{"compound": "NiPdSi", "space_group": "P42/mmc", "method": "DFT (PBEsol)", "second-order elastic constant C33 [GPa]": 237.8, "second-order elastic constant C44 [GPa]": 57.52, "unscreened plasma energy averaged over polarisation directions [eV]": 6.244, "basal-plane Drude plasma energy ħω_p [eV]": 5.413, "Drude plasma energy ħω_p along the c axis [eV]": 7.640, "mean ρ_0 × λ over crystal directions [10⁻¹⁶ Ω m²]": 10.49}
{"compound": "Al2Ga3Sc", "space_group": "P-3m1", "method": "DFT (PBEsol)", "second-order elastic constant C33 [GPa]": 156.0, "second-order elastic constant C44 [GPa]": 48.38, "Drude plasma energy ħω_p along the c axis [eV]": 3.206, "ρλ perpendicular to the c-axis [10⁻¹⁶ Ω m²]": 21.08, "Hill-averaged Poisson ratio": 0.265, "longitudinal sound velocity v_l (polycrystalline) [km/s]": 5.303}